{"compound": "InGeSe₃", "space_group": "P3̄1m", "system": "at 600 K", "method": "r2SCAN+rVV10", "frequency at which the normalised accumulated lattice thermal conductivity reaches 50% [1/cm]": 34, "frequency at which the normalised accumulated lattice thermal conductivity reaches 90% [1/cm]": 75}
{"compound": "BaSrZn2F8", "space_group": "I-4", "system": "at 300 K", "method": "r²SCAN", "frequency at which the normalised accumulated lattice thermal conductivity reaches 50% [1/cm]": 37, "frequency at which the normalised accumulated lattice thermal conductivity reaches 90% [1/cm]": 161}
{"compound": "gamma′-GaSe", "system": "at 300 K", "method": "r2SCAN+rVV10", "frequency at which the normalised accumulated lattice thermal conductivity reaches 50% [1/cm]": 52, "frequency at which the normalised accumulated lattice thermal conductivity reaches 90% [1/cm]": 105}
{"compound": "manganese cordierite Mn₂Al₄Si₅O₁₈", "system": "at 300 K", "method": "r2SCAN+U", "frequency at which the normalised accumulated lattice thermal conductivity reaches 50% [1/cm]": 58, "frequency at which the normalised accumulated lattice thermal conductivity reaches 90% [1/cm]": 204}
{"compound": "RbNbO₃", "space_group": "P1̄", "system": "at 300 K", "method": "r²SCAN", "frequency at which the normalised accumulated lattice thermal conductivity reaches 50% [1/cm]": 84, "frequency at which the normalised accumulated lattice thermal conductivity reaches 90% [1/cm]": 572}
{"compound": "scheelite-type BaWO4", "space_group": "I41/a", "system": "at 600 K", "method": "r²SCAN", "frequency at which the normalised accumulated lattice thermal conductivity reaches 50% [1/cm]": 42, "frequency at which the normalised accumulated lattice thermal conductivity reaches 90% [1/cm]": 173}
{"compound": "Na3IrO4", "space_group": "Cmmm", "system": "at 300 K", "method": "r²SCAN", "frequency at which the normalised accumulated lattice thermal conductivity reaches 50% [1/cm]": 106, "frequency at which the normalised accumulated lattice thermal conductivity reaches 90% [1/cm]": 312}
{"compound": "BaZnO2", "space_group": "Cmcm", "system": "at 300 K", "method": "r²SCAN", "frequency at which the normalised accumulated lattice thermal conductivity reaches 50% [1/cm]": 51, "frequency at which the normalised accumulated lattice thermal conductivity reaches 90% [1/cm]": 172}
{"compound": "double perovskite Y₂CoMnO₆", "system": "at 300 K", "method": "r2SCAN+U", "frequency at which the normalised accumulated lattice thermal conductivity reaches 50% [1/cm]": 69, "frequency at which the normalised accumulated lattice thermal conductivity reaches 90% [1/cm]": 210}
{"compound": "Pt₃In₂", "space_group": "P6₃/mmc", "system": "at 600 K", "method": "r²SCAN", "frequency at which the normalised accumulated lattice thermal conductivity reaches 50% [1/cm]": 36, "frequency at which the normalised accumulated lattice thermal conductivity reaches 90% [1/cm]": 103}
{"compound": "YSc₂AlS₆", "space_group": "R3", "system": "at 300 K", "method": "r²SCAN", "frequency at which the normalised accumulated lattice thermal conductivity reaches 50% [1/cm]": 53, "frequency at which the normalised accumulated lattice thermal conductivity reaches 90% [1/cm]": 149}
{"compound": "Rb₂AgVSe₄", "space_group": "Fddd", "system": "at 300 K", "method": "r2SCAN+rVV10", "frequency at which the normalised accumulated lattice thermal conductivity reaches 50% [1/cm]": 24, "frequency at which the normalised accumulated lattice thermal conductivity reaches 90% [1/cm]": 82}
{"compound": "epsilon-Bi₂O₃", "system": "at 300 K", "method": "r²SCAN", "frequency at which the normalised accumulated lattice thermal conductivity reaches 50% [1/cm]": 32, "frequency at which the normalised accumulated lattice thermal conductivity reaches 90% [1/cm]": 346}
{"compound": "CaSc₂VO₆", "space_group": "P1", "system": "at 600 K", "method": "r2SCAN+U", "frequency at which the normalised accumulated lattice thermal conductivity reaches 50% [1/cm]": 70, "frequency at which the normalised accumulated lattice thermal conductivity reaches 90% [1/cm]": 214}
{"compound": "Zn2OS", "space_group": "I-42d", "system": "at 300 K", "method": "r²SCAN", "frequency at which the normalised accumulated lattice thermal conductivity reaches 50% [1/cm]": 54, "frequency at which the normalised accumulated lattice thermal conductivity reaches 90% [1/cm]": 106}
{"compound": "La2HfO5", "space_group": "Cmcm", "system": "at 300 K", "method": "r²SCAN", "frequency at which the normalised accumulated lattice thermal conductivity reaches 50% [1/cm]": 54, "frequency at which the normalised accumulated lattice thermal conductivity reaches 90% [1/cm]": 175}